DFT results

We ran binary-encounter-Bethe (BEB) theory on Hartree-Fock orbitals with an ωB97M-V threshold on gaseous PdCpF (name: (cyclopentadienyl)fluoropalladium) (remark: not checked against measurements; Hartree-Fock's electronic state may differ from DFT's; a ground state's spin is unsure) and found that its σ_ion (total, electron impact, 70 eV) is 15.2 Å², its σ_ion (total, electron impact, 100 eV) is 15.3 Å², its σ_ion (total, electron impact, 200 eV) is 12.8 Å², its σ_ion (total, electron impact, 500 eV) is 7.88 Å² and its σ_ion (total, electron impact, 1000 eV) is 4.87 Å². When scandium on a ruthenium site at a coherent twin boundary (CTB) on (111) in Ru (Fm-3m, #225) is calculated with r²SCAN (remark: this method missed its lab check; the reference site may not be converged), the change in fault energy per 1% of sites, estimated for a dilute random solid solution is -1.7 mJ/m². We ran rev-vdW-DF2 on the band of the symmetric Si-C stretch of CH3 bonded to Si (one mode per cell) at the reacting site after the step O-H* + SiMe3Cl → O-SiMe3* + HCl on hydroxylated m-HfO2(-111) with 2.3 terminal and 2.3 bridging OH groups per nm² (simulation cell of 1.3 nm²) (remark: not checked against measurements; the product may have lower forms) and found that its surface-normal component of the infrared intensity per cell is 0.3 km/mol. When a Ta-for-Zn substitution (Ta_Zn) in ZnTe is calculated with r2SCAN+rVV10 (remark: the spin is unsure), the number of unpaired electrons in the +2 charge state is 1, the number of unpaired electrons in the +1 charge state is 2, the number of unpaired electrons in the 0 charge state is 3, the number of unpaired electrons in the -1 charge state is 2, the local magnetic moment on the Ta atom in charge state +2, within its PAW sphere is 0.71 Bohr magnetons and the local magnetic moment on the Ta atom in charge state +1, within its PAW sphere is 1.29 Bohr magnetons. We ran HSE06+rVV10 on r2SCAN+rVV10 geometries on a single Mo adatom on free-standing pristine graphene under 4% biaxial tensile strain (remark: not checked against measurements; assumes that the spin changes freely) and found that its through-sheet diffusion barrier from where the atom lands is 5.21 eV. We ran DD-PBE0 on HSE06 geometries on a Hf–H defect pair (Hf_Si–H_i) in quartz (SiO2) (P3_221, #154) (charge 0, spin 1/2, about C1 symmetry, nucleus: O with 1 Si at 1.60 Å and 1 Hf at 1.92 Å, 2.3 Å from the atom with the most spin) (remark: this charge is never the stable one) and found that its a_iso(¹⁷O) is -41.0 MHz, its ¹⁷O dipolar hyperfine coupling T (A∥ = a_iso + 2T) is -6.32 MHz, its nuclear quadrupole coupling constant of ¹⁷O is -2.97 MHz and its site spin magnetisation (Voronoi-cell integration) is 0.036 electrons. We ran r2SCAN+rVV10 on layered hexagonal AlN co-doped with 16.7 cat% Ca and 8.33 cat% V, held flat (cell and ions relaxed to zero stress, single Al36Ca8V4N48 SQS cell) and found that its effective CN of Al is 4.4, its mean bond length around Al is 1.964 Å, its effective CN of Ca is 4.9, its mean bond length around Ca is 2.221 Å, its effective CN of V is 4.0 and its mean bond length around V is 1.886 Å. We ran r2SCAN ΔSCF on an O atom (neighbours Ga at 1.81 Å (which has 4 O), Ga at 1.96 Å (5 O), Ga at 2.07 Å (4 O); 2.69 Å from the defect) at interstitial H (charge -1; as H on metal; nearest metals Ga at 1.5 Å, Ga at 2.9 Å, Ga at 2.9 Å, Ga at 3.0 Å and Ga at 3.3 Å) in amorphous Ga2O3 (remark: not checked against measurements; a learned potential made the glass; usually not the lowest form at this charge; without the cell's charged background, about 0.2 eV higher per unit of positive charge) and found that its O 1s core-level shift (CLS) from the mean O binding energy in the pristine film is -0.79 eV. When a V_O + NH complex near the a-Al2O3/a-InGaZnO4 interface (distance from interface 1 into the amorphous InGaZnO4: 6.4 Å) is calculated with TASK (remark: one site in one model; a metastable level in HSE06; the passivant doesn't stay bonded at the defect; the same calculation in HSE06 missed its lab check), the (+2/+1) charge transition level above the VBM of amorphous InGaZnO4 is 1.19 eV. We ran r2SCAN+rVV10 on Ta on W's site beside an adatom of H in free-standing monolayer 2H-WS2 (remark: the same atoms are lower as another defect; a lower bound, as the guest's own compounds aren't counted; not checked against measurements) and found that its formation energy of the neutral defect in the W-rich limit, with Ta and H chemical potentials taken from bcc Ta and gaseous H2 is -0.27 eV and its formation energy of the neutral defect in the S-rich limit, with Ta and H chemical potentials taken from bcc Ta and gaseous H2 is -2.82 eV. When the gas-phase reaction TiCl3(OtBu) → TiCl3 + OtBu is calculated with a collision-limit estimate on ωB97M(2)//PBE0-D3(BJ) (remark: not checked against measurements), the upper limit of log10 k∞ (k∞ in s⁻¹) at 200 °C is -27.8, the upper limit of log10 k∞ (k∞ in s⁻¹) at 300 °C is -19.6 and the upper limit of log10 k∞ (k∞ in s⁻¹) at 400 °C is -13.9. We ran rev-vdW-DF2//r2SCAN+rVV10 on the reaction H* + H* → H2(g) (recombinative desorption) at neighbouring atoms of two dimers in one row (Ge-H and Sn-H) on Ge(001) 2×1 surface without co-adsorbates (surface supercell of 2.56 nm²) (remark: not checked against measurements) and found that its energy of reaction to the separated products is 0.29 eV, its ΔE(ads. products), pre-desorption reaction energy is 0.32 eV and its desorption energy of the gaseous product is -0.03 eV. We ran G0W0@r2SCAN + r2SCAN relaxation energies on a Ta-for-Zr substitution (Ta_Zr) in HfZrO4 (P2_1, #4) (atomically ordered alloy) (remark: spin-orbit coupling matters here, and is left out; less sure for a partly filled d or f shell; the host's gap may be too narrow; not converged with the cell's size; not checked against measurements) and found that its (1+/0) charge transition level above the VBM is 4.80 eV. When He/h-BN (one atom on a free-standing monolayer with a single B vacancy) (at the transition state for permeation) is calculated with r2SCAN+rVV10, the distance from the midplane of the sheet is 0.08 Å, the distance to the defect center projected onto the sheet plane is 0.13 Å, the Bader charge on He is -0.01 e, the minimum He(guest)–N(sheet) distance is 1.86 Å, the average in-plane displacement of the opening's nearest atoms away from the guest is 0.15 Å and the maximum displacement of the membrane atoms is 0.90 Å. When the aqueous equilibrium [CrF(H2O)5]²⁺ + F⁻ ⇌ [CrF2(H2O)4]⁺ + H2O is calculated with LC-ωPBE-D3(BJ)/SMD//B3LYP-D4 with no outer waters (remark: the same calculation in ωB97M-V/SMD missed its lab check; the method's mean absolute error on like measurements is 8.8 log units), the log₁₀ K_bind (25 °C) is 20.1. When HBr-mediated Ge–O cleavage of Ge(OH)3-OSiH3 in water (cluster model for the oxide of SiGe) (3 additional explicit water molecules, 1 M preassociated etchant, associative pathway) is calculated with ωB97M-V/C-PCM//B3LYP-D4 (remark: this method missed its lab check), the Gibbs free energy of the reactant complex relative to the separated reactants at 25 °C is 19.5 kJ/mol, the ΔGIM relative to the sum of the isolated reactants (adduct intermediate, T = 25 °C) is 39.0 kJ/mol, the Gibbs energy at 25 °C of the second transition state, where the germanium–oxygen bond breaks, referenced to infinitely separated reactants is 38.0 kJ/mol and the relative Gibbs energy of the post-reaction complex (25 °C, separated reactants as zero) is 25.1 kJ/mol.